First-principles data

1. Al5As4In2Sb3 (Cm, #8), neutral As_Al defect (site 4 of 5), supercell of 42 atoms: DFT (r2SCAN) calculated electronic gap between occupied and empty levels 0.147 eV